Computed values

1. IrCoFe₆ in P4/mmm: r²SCAN interband ε2 (0.5 eV) 65, interband ε2 (0.75 eV) 48, interband ε2 (1 eV) 35, interband ε2 (1.25 eV) 32, interband ε2 (1.5 eV) 27, interband ε2 (2 eV) 22
2. HgSrF₅ in C2/c: r²SCAN formation energy -2.48 eV per atom